HfTi5Co4Li6 (space group Amm2) by MACE-MPA-0 (machine-learned potential) => formation energy -0.01 eV/atom